Computed values

crystal, case, theory, remark, quadrupole coupling C_Q of ¹⁷O [MHz]
amorphous InGaZnO4 (cooled at 3 K/ps), "O atom (bonded to 2 In and 2 Ga; 3.16 Å from the defect) at an O vacancy holding one H (charge -1; as H on metal; the missing O was bonded to 1 In, 1 Ga and 2 Zn; nearest metals Zn at 1.6 Å, Zn at 1.9 Å, Ga at 2.2 Å, In at 2.6 Å and Ga at 3.0 Å)", LAK on r²SCAN geometries, "such values missed their lab check; a learned potential made the glass; metals trap two of the electrons, and in HSE06 such forms are almost never as stable as charge +1", -2.69